Q: What does PBE0-D3(BJ) give for the gas-phase reaction AlH2(iPr-amd) → AlH(iPr-amd) + H (iPr-amd: N,N'-diisopropylacetamidinate) (remark: not checked against measurements)?
A: The reaction enthalpy at 298 K is 346.5 kJ/mol and the reaction entropy ΔS at T = 298 K and p = 1 bar is 116 J/(mol K).

Q: What does PW6B95-D3(BJ)//ωB97X-D3(BJ) give for the vapor-phase conversion of AlF3 and Si2H6 into AlHF2 and SiH3SiH2F by exchange of ligands (remark: not checked against measurements)?
A: The enthalpy of reaction at 298 K is 47.1 kJ/mol.

Task: estimate the rev-vdW-DF2//PBE0-D3(BJ) result for the gas-phase reaction SiH3CH2CHCH2 → CH3CHCH2 + SiH2 (remark: not checked against measurements).
Answer: reaction enthalpy at 298 K 220.5 kJ/mol

Task: estimate the PBE0-D3(BJ) result for the gas-phase reaction BCl2(NMe2) → BHCl2 + MeN=CH2 (remark: not checked against measurements).
Answer: reaction enthalpy at 298 K 241.9 kJ/mol and reaction entropy ΔS_r (298 K, 1 bar) 174 J/(mol K)

Q: What does PBE0-D3(BJ)//ωB97X-D3(BJ) give for the vapor-phase conversion of MoCl4 and SiH2I2 into MoCl3I and SiH2ClI by exchange of ligands (remark: not checked against measurements)?
A: The enthalpy of reaction at 298 K is -19.7 kJ/mol.

Q: What does r²SCAN-D4//ωB97X-D3(BJ) give for the gas-phase reaction HfCpCl3 + Si(OCH3)(OSiH3)3 → Hf(OSi(OSiH3)3)Cl3 + cyclo[CH(CH3)CHCHCHCH] (second reactant: a molecular model of a methoxy group; surface modeled: silica) (remark: not checked against measurements)?
A: The enthalpy of reaction at 298 K is -49.6 kJ/mol.

Task: estimate the CCSD(T)//PBE0-D3(BJ) result for the gas-phase reaction Al(N(CH3)2)2(MeCp) → Al(N(CH3)2)2 + MeCp (remark: not checked against measurements).
Answer: reaction enthalpy at 298 K 310.1 kJ/mol

Q: What does CCSD(T)//PBE0-D3(BJ) give for the gas-phase reaction PH2(hmds) → PH + SiMe3(NHSiMe3) (hmds: bis(trimethylsilyl)amido) (remark: not checked against measurements)?
A: The reaction enthalpy at 298 K is 192.0 kJ/mol.